[harmonic transition-state theory on RPBE//rev-vdW-DF2] dissociative step Si2H6* → 2 SiH3* on the Si-terminated NbSi2(10-12) slab precovered to 9.1 Cl nm⁻², 1.53 nm² cell (remark: the layer has a lower arrangement that the search missed; the surface itself rearranges; counts from the reactant's rearranged layer; the top may be too high, as its layer is in a higher form than the reactant's; the search may have missed a lower arrangement of the layer; may include a further rebuilding of the surface; getting through the layer probably has a higher barrier; only an estimate, as no saddle converged): log10 of the unblocked reaction probability per gas-surface encounter at 300 °C (no blocking by the layer) = -29.9
[harmonic transition-state theory on rev-vdW-DF2] HCOOH* dissociation to HCOO* and H* on the Ru(10-15) surface with 1.8 preadsorbed EtCp ligands per nm², 1.69 nm² cell (remark: this method missed its lab check on clean surfaces' barriers; any barrier to entering the layer is left out): log10 of the unblocked reaction probability per gas-surface encounter at 300 °C (no blocking by the layer) = 0.0
[harmonic transition-state theory on optB88-vdW//rev-vdW-DF2] the reaction IrCl(CO)3* → Ir(CO)3* + Cl* on Ir(111) precovered with 7.8 Si per nm², 1.03 nm² cell (remark: the same calculation in rev-vdW-DF2 missed its lab check on clean surfaces' barriers; the surface itself rearranges; may be too fast, as any rise to the separated fragments isn't counted): log₁₀ of the surface reaction probability per collision from the gas phase at 300 °C = 0.0
[harmonic transition-state theory on optB88-vdW//rev-vdW-DF2] RhH(CO)4* dissociation into RhH(CO)3* and CO* on Rh(111) with 6.0 preadsorbed NH per nm², 1.01 nm² cell (remark: the same calculation in rev-vdW-DF2 missed its lab check on clean surfaces' barriers; no saddle, as the path falls straight to the products; may be too fast, as any rise to the separated fragments isn't counted): log10 of the unblocked reaction probability per gas-surface encounter at 300 °C (no blocking by the layer) = 0.0